LC-ωPBE-D3(BJ)/SMD//B3LYP-D4 predicts that the splitting of the silicon–nitrogen bond of Si(NH2)2-NH in the Si(NH2)2NH(SiH2NH)3 ring, a molecular model of silicon nitride, on reaction with HF in water (associative pathway, 3 additional explicit waters, etchant concentration 1 mol/L) (remark: this method missed its lab check; the change with temperature is unreliable; probably overstates the barrier, as another protonated group would leave first; ωB97M-V's Si-N barriers are far below those from measured etch rates) has a log10(k_Eyring/s⁻¹) per bond at 80 °C with 1 mol/L etchant of 4.0. r2SCAN-D4/SMD//B3LYP-D4 gives HF2⁻-induced Si–Si cleavage of Si(SiH3)2(OH)-SiH3 in water (cluster model for Si) (associative pathway, 2 additional explicit waters, etchant concentration 1 mol/L) (remark: this method missed its lab check; the change with temperature is unreliable) a log10(k_Eyring/s⁻¹) per bond at 80 °C with 1 mol/L etchant of 0.1. LC-ωPBE-D3(BJ)/SMD//B3LYP-D4 predicts that the aqueous cleavage of the Si-Si bond of SiH3-SiH3 (a cluster model of silicon) by HF2⁻ with NH4⁺ (3 more waters included explicitly, 1 mol dm⁻³ etchant with its components already associated, proceeds associatively) (remark: this method missed its lab check; the change with temperature is unreliable) has a lg(k/s⁻¹) per bond from Eyring theory at 80 °C and c(preassociated etchant) = 1 mol/L of -5.2. r2SCAN-D4/SMD//B3LYP-D4 gives F⁻-induced Si–N bond scission in the SiCN model cluster Si(OH)3-NHCH3 in water (associative pathway, 3 additional explicit waters, etchant concentration 1 mol/L) (remark: this method missed its lab check; the change with temperature is unreliable; ωB97M-V's Si-N barriers are far below those from measured etch rates) a log10(k_Eyring/s⁻¹) per bond at 80 °C with 1 mol/L etchant of 6.0. DLPNO-CCSD(T)/CBS//B3LYP-D4 plus ωB97M-V/SMD solvation gives the aqueous-phase oxidation of Si(SiH3)(OH)2-SiH3 (a model cluster for silicon) by HO2⁻ at the Si-Si bond (stepwise oxidative pathway, 1 M etchant, 3 added explicit waters) (remark: this method missed its lab check; the change with temperature is unreliable) a log10(k_Eyring/s⁻¹) per bond at 80 °C with 1 mol/L etchant of 7.9. PBE0-D3(BJ)/SMD//B3LYP-D4 gives the aqueous cleavage of the Si-O bond of SiF3-OSO2OH (a cluster model of SiO2 in sulfuric acid) by acid hydrolysis with H3O⁺ (3 further explicit waters, etchant at 1 mol/L, associative path) (remark: this method missed its lab check; the change with temperature is unreliable; a lower path may exist; probably too high, as the hydronium must stay beside the bond) a log10(k_Eyring/s⁻¹) per bond at 80 °C with 1 mol/L etchant of 8.1 and a log10(k_Eyring/s⁻¹) per bond at 160 °C with 1 mol/L etchant of 6.9. ωB97M-V/C-PCM//B3LYP-D4 predicts that aqueous-phase silicon–nitrogen bond hydrolysis assisted by HF in silicon nitride modeled as the Si(OH)3-NH2 cluster (associative pathway, 3 additional explicit waters, etchant concentration 1 mol/L) (remark: this method missed its lab check; the change with temperature is unreliable; another path, with a much lower barrier, may be taken instead; ωB97M-V's Si-N barriers are far below those from measured etch rates) has a log10(k_Eyring/s⁻¹) per bond at 80 °C with 1 mol/L etchant of 9.2. LC-ωPBE-D3(BJ)/SMD//B3LYP-D4 gives the aqueous cleavage of the In-O bond of In(OH)2(H2O)-OSn(OH)3 (a cluster model of an oxide of In, Ga, Zn or Sn, such as IGZO or ITO) by OH⁻ (extra explicit H2O: 3, etchant: 1 mol/L, reaction type: hydrolysis) (remark: this method missed its lab check; the change with temperature is unreliable; the metal has fewer neighbors than in many solids, so may react far more easily than its film; the metal may hold too few waters; ωB97M-V's barriers on metals are below measured ones; forms with a further bridge, which can be much lower, were left out) a log10(k_Eyring/s⁻¹) per bond at 80 °C with 1 mol/L etchant of 7.3. r2SCAN-D4/SMD//B3LYP-D4 predicts that the aqueous oxidation of the Si-H bond of Si(BH3⁻)(SiH3)(OH)-H (a cluster model of silicon with boron) by HO2⁻ (stepwise oxidative pathway, 1 M etchant, 3 added explicit waters) (remark: this method missed its lab check; the change with temperature is unreliable; continuum solvation is poor at so high a charge) has a log10(k_Eyring/s⁻¹) per bond at 80 °C with 1 mol/L etchant of 3.4. PBE0-D3(BJ)/SMD//B3LYP-D4 gives the SiF3-OB(OH)2 + F⁻ reaction in water (Si-O cleavage, borosilicate glass cluster model) (associative pathway, 3 additional explicit waters, etchant concentration 1 mol/L) (remark: this method missed its lab check; the change with temperature is unreliable) a log10(k_Eyring/s⁻¹) per bond at 80 °C with 1 mol/L etchant of 7.2. LC-ωPBE-D3(BJ)/SMD//B3LYP-D4 gives the hydrolytic cleavage of the B–F bond of [B(OH)F2–F]⁻ by aqueous acid (H3O⁺) (dissociative reaction path, 1 M etchant, 3 added explicit waters) (remark: this method missed its lab check; the change with temperature is unreliable; rough, as its top isn't a saddle) a log10(k_Eyring/s⁻¹) per bond at 80 °C with 1 mol/L etchant of -0.8 and a log10(k_Eyring/s⁻¹) per bond at 160 °C with 1 mol/L etchant of 0.1. PBE0-D3(BJ)/SMD//B3LYP-D4 gives the aqueous cleavage of the Si-Si bond of SiH2-SiH2 in the ring SiH2(SiH2)3 (a cluster model of amorphous silicon) by HF (associative pathway, 3 additional explicit waters, etchant concentration 1 mol/L) (remark: this method missed its lab check; the change with temperature is unreliable) a log10(k_Eyring/s⁻¹) per bond at 80 °C with 1 mol/L etchant of 0.7. LC-ωPBE-D3(BJ)/SMD//B3LYP-D4 predicts that the aqueous cleavage of the Si-N bond of Si(NH2)3-NHSi(CH3)3 (a cluster model of SiCN) by F⁻ (3 further explicit waters, etchant at 1 mol/L, associative path) (remark: this method missed its lab check; the change with temperature is unreliable; ωB97M-V's Si-N barriers are far below those from measured etch rates) has a log10(k_Eyring/s⁻¹) per bond at 80 °C with 1 mol/L etchant of -2.0. r2SCAN-D4/SMD//B3LYP-D4 gives the breaking of the Si-N bond by HF2⁻(aq) in SiN_x modeled as the cluster Si(NH2)2F-NHSiH3 (no further explicit waters, etchant at 1 mol/L, associative path) (remark: this method missed its lab check; the change with temperature is unreliable; probably overstates the barrier, as another protonated group would leave first; with so few waters the separated reactants lie too high, so the etchant seems too reactive; ωB97M-V's Si-N barriers are far below those from measured etch rates) a log10(k_Eyring/s⁻¹) per bond at 80 °C with 1 mol/L etchant of 4.7. LC-ωPBE-D3(BJ)/SMD//B3LYP-D4 predicts that the cleavage of the Si–N bond of the silicon nitride cluster model Si(NH2)2(OH)-NHSiH3 by NH3 in aqueous solution (associative pathway, 3 additional explicit waters, etchant concentration 1 mol/L) (remark: this method missed its lab check; the change with temperature is unreliable; ωB97M-V's Si-N barriers are far below those from measured etch rates) has a log10(k_Eyring/s⁻¹) per bond at 80 °C with 1 mol/L etchant of -1.5. r2SCAN-D4/SMD//B3LYP-D4 gives the aqueous cleavage of the Hf-N bond of Hf(NH2)3-NHHf(NH2)3 (a cluster model of a nitrogen-rich nitride of Hf) by H3PO4 (3 extra explicit H2O, [etchant] = 1 M, incoming ligand coordinates to the metal first) (remark: this method missed its lab check; the change with temperature is unreliable; another path, with a much lower barrier, may be taken instead; the metal has fewer neighbors than in many solids, so may react far more easily than its film; the metal may hold too few waters; ωB97M-V's barriers on metals are below measured ones; forms with a further bridge, which can be much lower, were left out) a log10(k_Eyring/s⁻¹) per bond at 80 °C with 1 mol/L etchant of 1.8 and a log10(k_Eyring/s⁻¹) per bond at 160 °C with 1 mol/L etchant of 3.9.